| Crystal | Space group | Method | Remark | Result |
|---|---|---|---|---|
| MoCaF6 | P-1 | r2SCAN+U | the magnetic order is undecided | magnetization M 0.25 Bohr magnetons per atom |
| Eu(OH)Br2 | P21/m | r2SCAN | - | atomic volume 21.9 Å3/atom |
| CaP2O4F4 | C2/c | r2SCAN+rVV10 | - | calculated band gap 6.54 eV |
| Zr5Sb3 | P6_3/mcm | r2SCAN | - | enthalpy of formation -0.77 eV per atom |